AlN(0001) surface with three F atoms per four surface Al atoms, surface Al atom (bonded to 3 N, and to C of the adsorbate; 1.7 Å below the adsorbate-free surface's top heavy atom; Al-N 1.90 to 1.91 Å, Al-adsorbate C 2.08 Å) beside intact adsorbed GaMe3, coverage 1.00 per nm² | r²SCAN on r²SCAN+rVV10 geometries (remark: the slab has an unscreened polarization field; at best metastable, as a reacted form is lower; a bond of the surface opens) | Bader atomic charge q(Al) in the electronic ground state 2.38 e | QTAIM charge of Al in the presence of the core hole, including the hole's charge 2.56 e